Calculations on the reaction P-O + H2O → P-OH + H-O of one molecule with one P-O bond in phosphosilicate glass (PSG) with P:Si = 1:8 (Si32P4O74 model) (at one 1.58 Å bond picked for a low transition state and for a low product, with the attacked P bonded to 4 O, and the leaving O to 1 P and 1 Si at an angle of 147° to the bond) with rev-vdW-DF2 on r²SCAN+rVV10 geometries (remark: barely checked against measurements; the glass is a bond-switching model; probably about 0.2 eV too low, to judge by coupled cluster on molecules; the highest of 2 saddles; the H passes by way of another atom; a higher saddle may lie on the way) yield an energy of the activated complex relative to the free gas and the bare glass of 0.74 eV and a barrier to reaction from the molecule's energetically most favourable state beside the bond of 1.12 eV.

Calculations on O at the N position in beta-Si3N4 (charge -2, spin 1/2, on the N site with 3 Si at a mean 1.74 Å, about C1 symmetry, nucleus: Si with 4 N at 1.73 to 1.74 Å, 3.1 Å from the atom with the most spin) with DD-PBE0 on HSE06 geometries (remark: this charge is never the stable one; the isotropic part lacks core polarization) yield a ²⁹Si isotropic hf coupling (A_xx + A_yy + A_zz)/3 of -58.6 MHz and a b(²⁹Si) (A∥ = a + 2b) of -3.06 MHz.

With optB88-vdW//rev-vdW-DF2, we obtain for SiH3F on Si-terminated tetragonal WSi2(112) (remark: the same calculation in rev-vdW-DF2 missed its lab check) a surface binding energy of the adsorbate, E_b (negative if bound) of -0.32 eV and an E_form (ref. HF(g), SiH4(g), H2(g)) of -1.48 eV.

Calculations on the reaction CH3C(C)CH2* → CH2CC* + CH3* on Mo/N-terminated β-Mo2N(001) with rev-vdW-DF2 (remark: this method missed its lab check) yield an E_a from the adsorbed reactant of 0.99 eV.

With r²SCAN+rVV10, we obtain for one triplet O2 molecule in amorphous Al2SiO5 (at one cell's bottleneck, in a ring of 4 Al, 2 Si and 6 O atoms, centred 1.77 Å from the nearest atom of the undisturbed glass, closest contact O to O 2.41 Å) (remark: a learned potential made the glass; the search can miss sites where the gas takes an electron or reacts) a jump length across the barrier of 4.3 Å, a max. net displacement of a matrix atom in the diffusion jump of 0.3 Å, a single-hop migration barrier from the shallower site (coarser settings) of 1.23 eV and a barrier height of that single hop above the lower of its two minima, at coarser numerical settings of 1.42 eV.

Calculations on the elementary step Ti(NH2)Br* + H* → Ti(NH2)* + HBr* on N/Ti-terminated TiN(100) with rev-vdW-DF2 (remark: freeing the products takes more than this barrier; a reactant or product has no intact minimum) yield a Ti–Br distance in the transition state, breaking bond of 3.65 Å, a d_TS(Br-H), forming bond of 1.48 Å, a ν_imag of the transition state (magnitude, slab frozen) of 38 cm-1, a net charge on the adsorbate at the saddle point (Bader partitioning) of 0.15 e and a ZPE difference between transition state and initial state of -0.02 eV.

Calculations on a Zn atom (neighbours O at 1.87, 1.92, 2.08 and 2.44 Å; nearest metal Ga at 3.10 Å; 2.49 Å from the defect) at an O vacancy (charge +2; the missing O was bonded to 1 In, 2 Ga and 1 Zn; nearest metals Ga at 2.4 Å, Zn at 2.5 Å, In at 2.5 Å, Ga at 2.8 Å and Ga at 3.6 Å) in amorphous In-Ga-Zn oxide (In:Ga:Zn = 1:2:1) with r²SCAN ΔSCF (remark: not checked against measurements; a learned potential made the glass; without the cell's charged background, about 0.2 eV higher per unit of positive charge) yield a Zn 2p XPS binding energy shift vs. the mean over Zn atoms in the defect-free film of 0.70 eV.

With PBEsol ΔSCF on r²SCAN+rVV10 geometries, we obtain for an N atom (in a molecule with no bond to the surface; bonded to 2 C; accepting an H bond from O) of intact adsorbed pyridine on a-SiO2 functionalized with OH at 4.1 groups/nm² (coverage 0.69 per nm²) (remark: not checked against measurements; one small patch, and a learned potential made the glass; the surface is metastable, as it has a lower form) a core-level N 1s binding-energy shift (relative to N bonded to 2 C in gaseous pyridine) of 0.36 eV.

Calculations on S at the O position in B-Nb2O5 (on the 8f site with 2 Nb neighbours at a mean 1.94 Å) with DFT-HSE06 (remark: the host's gap is unsure) yield an ε(0/+4) − E_v of 2.73 eV and an E_c − ε(0/+4) of 1.44 eV.

With DFT-HSE06, we obtain for Bi on As's site in zinc-blende AlAs in F-43m (remark: a charge may not be stable) a most positive stable charge of 1 e and a lowest stable defect charge state of 0.00 e.

With DFT-r2SCAN, we obtain for the (111) surface of CdTe in F-43m (18.9 Å slab, with a stepped cut in a cell of 9.27 × 9.27 Å at 60°, on one of the slab's two faces, for the Cd atom 1.87 Å below the outermost atom) (remark: may depend on the slab's thickness) a q_Bader of 0.66 e and a d_min(Cd-Te) of 2.879 Å.

Calculations on the formation of the ZrH3⁺/H⁻ ion pair in electron collisions with free ZrH4 molecules with B2GP-PLYP-D3(BJ)//ωB97X-D3(BJ) (remark: not checked against measurements) yield a thermochemical threshold E_th(0 K) of 9.93 eV.

With r²SCAN+rVV10, we obtain for the reaction PH3(g) → PH2* + H* (dissociative adsorption; PH2 goes to the Si atom and H to the C atom) at two bonded surface atoms (bare Si and bare C) on 4H-SiC(11-20), otherwise H-terminated (1.07 nm² cell) a net charge of the reacting C atom from Bader analysis of the transition state of -2.68 e, a net charge of the reacting Si atom from Bader analysis of the transition state of 2.79 e, a net charge of the reacting P atom from Bader analysis of the transition state of 0.85 e and a net charge of the reacting H atom from Bader analysis of the transition state of 0.06 e.

With PBE0-D3(BJ)//ωB97X-D3(BJ), we obtain for electron-impact ion-pair formation from gas-phase Ru(CO)3 producing Ru(CO)2⁻ and CO⁺ (remark: not checked against measurements) a thermochemical threshold E_th(0 K) of 14.39 eV.

Calculations on the reaction O-H* + RuCpEt(CO)2 → O-Ru(C5H5)(CO)2* + C2H6 (RuCpEt(CO)2 = dicarbonyl(cyclopentadienyl)(ethyl)ruthenium) on native copper oxide modeled as Cu2O(100) with 5.6 bridging OH nm⁻² (1.43 nm² cell) with r²SCAN+rVV10 yield a d_TS(H–C) of the bond formed in the reaction of 1.17 Å, a d_TS(Ru–O) of the bond formed in the reaction of 3.14 Å, a d_TS(O–H) of the bond cleaved in the reaction of 1.79 Å, a d_TS(Ru–C) of the bond cleaved in the reaction of 2.58 Å and a lower bound on the imaginary frequency of the transition state of 48 cm-1.

With rev-vdW-DF2//r²SCAN+rVV10, we obtain for the reaction H(g) + H* → H2(g) (abstraction by a radical) at a surface Ge atom on (111) face of germanium capped with hydrogen atoms (1.25 nm² cell) (remark: not checked against measurements) an energy of reaction between isolated reactants and isolated products of -1.70 eV, an E(adsorbed products) − E(separated reactants), before desorption of -1.73 eV and an energy of desorption of the gaseous product of 0.03 eV.